DFT results

DFT-PBEsol gives interstitial Fe in C (space group Fd-3m) (charge +2) (remark: from a small supercell, whose images affect the defect strongly) a distance from Fe to C (the 8th to 10th nearest C) of 1.95 Å and a stretching force constant between Fe and C (the 8th to 10th nearest C) of 12.4 eV/Å².